First-principles data

Crystal; Space group; Case; Method; Remark; Result
Sc2MoAl3; #166; -; HSE06; -; "density of states within about 0.4 eV of the Fermi level 0.511 states/eV per atom; shear modulus (Hill average) 76.96 GPa; Young's modulus (Hill average) 188.9 GPa; elastic constant C11 206.1 GPa; elastic constant C12 61.96 GPa; elastic constant C13 65.70 GPa"
SrB2PtO6; #148; at 4 GPa; revPBE0; -; calculated band gap 4.88 eV
Cd4STe3; P3m1; -; PBEsol+D3(BJ); -; volume 30.3 Å³ per atom
ordered Sn0.5Ge0.5O2; #119; (001)-plane biaxial strain: -2.4%; GW (G0W0 from r2SCAN); -; calculated band gap 3.66 eV
WMoRuNi; #25; -; HSE06; -; lowest optical phonon at the zone centre (negative if imaginary) -72.71 cm⁻¹
Ti3AlN2 MAX phase; -; -; r²SCAN; -; formation energy -1.52 eV per atom
Na2Pt3Se4; #69; -; r²SCAN; -; formation energy -0.62 eV per atom
SbAs3O4F4; #1; -; rVV10; -; "density 4.002 g/cm³; mean distance to the nearest neighbour 1.853 Å; lattice constant a 5.950 Å; lattice constant b 6.140 Å; lattice constant c 6.466 Å; mean distance from As to its 3 nearest neighbours 1.838 Å"
AgAlSiSe4; I-4; -2% uniaxial strain along [001]; HISS; -; calculated band gap 3.33 eV
PdAuZn; #107; -; r2SCAN-L; -; "density of states within about 0.2 eV of the Fermi level 0.328 states/eV per atom; mean Fermi velocity 8.234 10⁵ m/s"
ordered SrPtSi1.5Ge1.5; #5; -; PBEsol; -; formation energy -0.70 eV per atom
ordered Ba1.5Sr0.5HfSe3S; #5; -; r²SCAN; -; volume 32.8 Å³ per atom
Ba3Sb2O8; R-3m; on the lattice of Ba3As2O8; PBEsol; without LO-TO splitting; highest zone-center phonon 796 cm⁻¹
ordered BaIn0.5Ga1.5; #8; -; PBEsol; -; volume 26.4 Å³ per atom
ordered In0.5Al0.5S; #8; -; HSE06; -; calculated band gap 1.35 eV
LaCeNi2O6; R32; -; MS0; -; volume 11.1 Å³ per atom